Calculated properties

ZrCaSe2 (space group R-3m, #166); DFT (r2SCAN); formation energy from the elements: -1.7 eV atom⁻¹
Dy2GeSe (space group C2/c, #15); DFT (r2SCAN); formation energy from the elements: -1.6 eV atom⁻¹
AgAuIn2S4 (space group I-42m); r2SCAN+rVV10; volume per atom: 24 A^3/atom
Mn2Pa (space group I4/mmm, #139); DFT (r2SCAN); second-highest principal plasma energy divided by the highest: 1; solar absorptance of a flat surface: 37 %; visible light transmission (VLT) at 10 nm film thickness: 20 %; −ε_1/ε_2 at 633 nm: 0.44; reflectivity R(λ = 633 nm): 68 %; reflectance contrast between polarisations at 633 nm: 3 points
Hf4Be2GeSiTe2 (space group Pmm2); r2SCAN+rVV10; bulk modulus B: 67 GPa
WVO4 (space group Cmmm, #65), double counting: fixed, bands: r2scan, kelvin: 600, wavelength: 633; r2SCAN+DMFT at 600 K with no U on the anions and a fixed double counting (remark: as a metal, which may be false); E_g from paramagnetic DMFT optics: 0.0 eV; reflectance at a wavelength of 633 nm from dynamical mean-field theory: 16 %; α(633 nm) from DMFT: 18.1 per μm; DMFT optical spectral weight below 0.5 eV relative to band theory: 30 %; solar absorptivity of the planar metal surface from dynamical mean-field theory: 74 %; daylight transmittance of a 10 nm film of the metal from dynamical mean-field theory: 78 %
Ca3SnS4 (space group Pm-3m), (210) surface; DFT (r2SCAN); specific surface energy: 0.6 J/m^2
NaGe2Br5 (space group C2, #5), (11-1) surface; r2SCAN+rVV10; specific surface energy: 0.2 J/m^2
NbGdO3 (space group Pca21, #29); HSE06, on the structure from r2SCAN, of the electrons alone, at long wavelengths; birefringence at the HSE06 level: 0.880; index of refraction calculated with HSE06: 2.618
Cu2CaNaSb2 (space group P4mm, #99); r2SCAN+rVV10; bulk modulus B: 52 GPa
Nb8Ca7O24 (space group Pm, #6); DFT (r2SCAN); bulk modulus B: 173 GPa
Zr5Si4O2S4 (space group I4mm, #107); DFT (r2SCAN); elastic shear modulus: 90 GPa; tensile modulus: 224 GPa
MgBeSiS4 (space group I-4); r2SCAN+rVV10; formation energy from the elements: -1.1 eV atom⁻¹
Pt2PI (space group P-4m2, #115); DFT (r2SCAN); formation energy from the elements: -0.2 eV atom⁻¹
Cr9C7N2 (space group Amm2); DFT (r2SCAN); formation energy from the elements: -0.1 eV atom⁻¹
alpha-AlF3 (space group R-3c), temperature: 300; hybrid DFT (HSE06); lattice thermal conductivity along the c axis at 300 K (BTE, HSE06): 20.27 W/mK; vs measured: AlF3 (phase not stated): thermal conductivity = 0.31 W/(m K) (cross-plane, 0.194-0.544 um film on sapphire)
MgHf3B8 (space group P6/mmm), (10-11) surface; DFT (r2SCAN); specific surface energy: 3.1 J/m^2
Ge3Si (space group P3m1, #156), wavelength: 940, thickness: 600, diameter: 5, bias: 1.2, gap: HSE06, bands: hse06; HSE06, with r2SCAN's spin-orbit correction; calculated energy gap of the photodiode's absorbing layer: 0.57 eV
In2WN4 (space group I-42d); r2SCAN+rVV10; formation energy from the elements: -0.2 eV atom⁻¹
Nb5Ta2Hf (space group R-3m, #166); linear response in r2SCAN; λ_e-ph: 1.25
Mo2NbHg2KTe2Se4 (space group Cm, #8); DFT (r2SCAN); formation energy from the elements: -0.7 eV atom⁻¹
Bi3Na6K2Rb (space group P-3m1, #164); r2SCAN+rVV10; volume per atom: 30 A^3/atom
Nb3YS6 (space group P6322, #182), start: r²SCAN, carriers: electrons; G0W0 from r2SCAN, with spin-orbit coupling where it matters, averaged at 300 K, over all directions; average electron effective mass m_e* from G0W0: 0.66 mₑ
Ga2OF4 (space group P21/c); DFT (r2SCAN); formation energy from the elements: -2.6 eV atom⁻¹